First-principles data

MACE-MPA-0 (machine-learned potential) run on Sr2CaSe3 [Cmcm] finished: bulk modulus = 41 GPa
DFT (PBEsol) run on MgFeIr₂ [No. 225] finished: bulk modulus = 215 GPa
hybrid DFT (HSE06) run on Ga₄P₂SbAs [No. 6] finished: bulk modulus = 75 GPa
PET-OMat-S (machine-learned potential) run on Cr2MoAu12 [I4/m] finished: bulk modulus = 101 GPa